According to DFT (r2SCAN), Zr3RhPtAuZn3 [P-6] has an average QTAIM atomic volume of Zr of 14.0 Å³, an average QTAIM atomic volume of Rh of 22.3 Å³, an average QTAIM atomic volume of Pt of 24.6 Å³, an average QTAIM atomic volume of Au of 23.1 Å³ and an average QTAIM atomic volume of Zn of 14.8 Å³.

According to DFT (r2SCAN), ZrSnGe2O7 [C2] has an average QTAIM atomic volume of Zr of 10.5 Å³, an average QTAIM atomic volume of Sn of 19.6 Å³, an average QTAIM atomic volume of Ge of 7.7 Å³ and an average QTAIM atomic volume of O of 15.0 Å³.

According to DFT (r2SCAN), PdNiGe2 [P2_1/m, #11] has an average QTAIM atomic volume of Ni of 12.2 Å³, an average QTAIM atomic volume of Pd of 16.7 Å³ and an average QTAIM atomic volume of Ge of 15.0 Å³.

According to DFT (r2SCAN), PuY2LaS4 [P2/m, #10] has an average QTAIM atomic volume of La of 22.1 Å³, an average QTAIM atomic volume of Y of 15.2 Å³, an average QTAIM atomic volume of Pu of 22.1 Å³ and an average QTAIM atomic volume of S of 26.5 Å³.

At the DFT (r2SCAN) level, Ti3Am2K2O10 [Fmm2, #42] shows an average QTAIM atomic volume of K of 18.7 Å³, an average QTAIM atomic volume of Am of 17.1 Å³, an average QTAIM atomic volume of Ti of 6.7 Å³ and an average QTAIM atomic volume of O of 12.9 Å³.

At the DFT (r2SCAN) level, Rh3Er2Ge5 [C2/c, #15] shows an average QTAIM atomic volume of Er of 15.9 Å³, an average QTAIM atomic volume of Rh of 19.1 Å³ and an average QTAIM atomic volume of Ge of 17.1 Å³.

At the r²SCAN+rVV10 level, PtKCs2O2 [Pnnm, #58] shows an average QTAIM atomic volume of Cs of 33.4 Å³, an average QTAIM atomic volume of K of 20.3 Å³, an average QTAIM atomic volume of Pt of 32.2 Å³ and an average QTAIM atomic volume of O of 15.7 Å³.

According to DFT (r2SCAN), BaNiZn [Pnma] has an average QTAIM atomic volume of Ba of 31.5 Å³, an average QTAIM atomic volume of Ni of 21.0 Å³ and an average QTAIM atomic volume of Zn of 27.5 Å³.

At the DFT (r2SCAN) level, Zn5MoHf6 [Cmmm, #65] shows an average QTAIM atomic volume of Hf of 16.1 Å³, an average QTAIM atomic volume of Mo of 23.0 Å³ and an average QTAIM atomic volume of Zn of 18.9 Å³.

At the DFT (r2SCAN) level, RhTiSc [P4/nmm, #129] shows an average QTAIM atomic volume of Sc of 14.0 Å³, an average QTAIM atomic volume of Ti of 12.4 Å³ and an average QTAIM atomic volume of Rh of 24.1 Å³.

At the r²SCAN+rVV10 level, SnAgSeS [P4mm, #99] shows an average QTAIM atomic volume of Ag of 19.6 Å³, an average QTAIM atomic volume of Sn of 20.4 Å³, an average QTAIM atomic volume of Se of 27.0 Å³ and an average QTAIM atomic volume of S of 24.6 Å³.

According to DFT (r2SCAN), Ir5Th [P6/mmm, #191] has an average QTAIM atomic volume of Th of 19.7 Å³ and an average QTAIM atomic volume of Ir of 17.2 Å³.

According to r²SCAN+rVV10, Fr2RbEuCl6 [R-3m] has an average QTAIM atomic volume of Fr of 46.9 Å³, an average QTAIM atomic volume of Rb of 26.6 Å³, an average QTAIM atomic volume of Eu of 16.6 Å³ and an average QTAIM atomic volume of Cl of 36.8 Å³.

According to r²SCAN+rVV10, AgInGa2Br8 [P-3] has an average QTAIM atomic volume of Ag of 19.8 Å³, an average QTAIM atomic volume of In of 35.1 Å³, an average QTAIM atomic volume of Ga of 12.6 Å³ and an average QTAIM atomic volume of Br of 35.6 Å³.

According to r²SCAN+rVV10, SnRbSeS2 [P-1, #2] has an average QTAIM atomic volume of Rb of 28.6 Å³, an average QTAIM atomic volume of Sn of 17.0 Å³, an average QTAIM atomic volume of Se of 33.0 Å³ and an average QTAIM atomic volume of S of 32.9 Å³.

According to DFT (r2SCAN), half-Heusler NiMgSb [F-43m, #216] has an average QTAIM atomic volume of Mg of 6.0 Å³, an average QTAIM atomic volume of Ni of 18.6 Å³ and an average QTAIM atomic volume of Sb of 30.4 Å³.

According to DFT (r2SCAN), SrPt2CuSi2 [P-3m1] has an average QTAIM atomic volume of Sr of 18.8 Å³, an average QTAIM atomic volume of Pt of 25.7 Å³, an average QTAIM atomic volume of Cu of 11.2 Å³ and an average QTAIM atomic volume of Si of 13.8 Å³.

At the DFT (r2SCAN) level, PtBiSr2O6 [C2/m, #12] shows an average QTAIM atomic volume of Sr of 16.7 Å³, an average QTAIM atomic volume of Bi of 13.5 Å³, an average QTAIM atomic volume of Pt of 19.0 Å³ and an average QTAIM atomic volume of O of 13.9 Å³.

According to DFT (r2SCAN), Ni5Sc [P6/mmm, #191] has an average QTAIM atomic volume of Sc of 10.7 Å³ and an average QTAIM atomic volume of Ni of 12.8 Å³.

At the r²SCAN+rVV10 level, PtIn6Bi2 [P-62m] shows an average QTAIM atomic volume of Pt of 24.7 Å³, an average QTAIM atomic volume of In of 24.1 Å³ and an average QTAIM atomic volume of Bi of 32.7 Å³.

At the r²SCAN+rVV10 level, C12H10B2N2O2 [P2_1/c, #14] shows an average QTAIM atomic volume of C of 10.5 Å³, an average QTAIM atomic volume of H of 5.9 Å³, an average QTAIM atomic volume of B of 6.2 Å³, an average QTAIM atomic volume of O of 16.5 Å³ and an average QTAIM atomic volume of N of 16.4 Å³.

According to DFT (r2SCAN), RhPdP [P4/nmm] has an average QTAIM atomic volume of Rh of 13.9 Å³, an average QTAIM atomic volume of Pd of 16.3 Å³ and an average QTAIM atomic volume of P of 12.9 Å³.

According to DFT (r2SCAN), SnGaRh3Ca [P-6m2, #187] has an average QTAIM atomic volume of Ca of 14.5 Å³, an average QTAIM atomic volume of Rh of 21.4 Å³, an average QTAIM atomic volume of Ga of 13.9 Å³ and an average QTAIM atomic volume of Sn of 18.3 Å³.

According to DFT (r2SCAN), SrB2S4 [R-3] has an average QTAIM atomic volume of Sr of 20.7 Å³, an average QTAIM atomic volume of B of 4.3 Å³ and an average QTAIM atomic volume of S of 31.7 Å³.

At the DFT (r2SCAN) level, IrYb6O12 [R-3, #148] shows an average QTAIM atomic volume of Yb of 12.1 Å³, an average QTAIM atomic volume of Ir of 11.0 Å³ and an average QTAIM atomic volume of O of 13.3 Å³.

According to DFT (r2SCAN), InSc2Ge [P2_1/m, #11] has an average QTAIM atomic volume of Sc of 12.9 Å³, an average QTAIM atomic volume of In of 31.3 Å³ and an average QTAIM atomic volume of Ge of 29.4 Å³.

At the DFT (r2SCAN) level, Au10CaBa [Pmmm, #47] shows an average QTAIM atomic volume of Ba of 24.9 Å³, an average QTAIM atomic volume of Ca of 14.9 Å³ and an average QTAIM atomic volume of Au of 21.7 Å³.

At the DFT (r2SCAN) level, ZnAgCaSr [Amm2, #38] shows an average QTAIM atomic volume of Sr of 22.9 Å³, an average QTAIM atomic volume of Ca of 18.1 Å³, an average QTAIM atomic volume of Ag of 39.3 Å³ and an average QTAIM atomic volume of Zn of 36.2 Å³.

According to r²SCAN+rVV10, AuCa8Sb5 [I-4, #82] has an average QTAIM atomic volume of Ca of 15.3 Å³, an average QTAIM atomic volume of Au of 42.2 Å³ and an average QTAIM atomic volume of Sb of 49.8 Å³.

At the r²SCAN+rVV10 level, AlAgBr3Cl [P1, #1] shows an average QTAIM atomic volume of Ag of 24.1 Å³, an average QTAIM atomic volume of Al of 5.1 Å³, an average QTAIM atomic volume of Br of 38.5 Å³ and an average QTAIM atomic volume of Cl of 33.3 Å³.

According to r²SCAN+rVV10, Sr3Ba3As2P4 [P-62m, #189] has an average QTAIM atomic volume of Ba of 29.8 Å³, an average QTAIM atomic volume of Sr of 21.0 Å³, an average QTAIM atomic volume of As of 40.0 Å³ and an average QTAIM atomic volume of P of 36.1 Å³.

At the DFT (r2SCAN) level, PdSr2H6 [I4/mmm, #139] shows an average QTAIM atomic volume of Sr of 17.8 Å³, an average QTAIM atomic volume of Pd of 19.2 Å³ and an average QTAIM atomic volume of H of 8.3 Å³.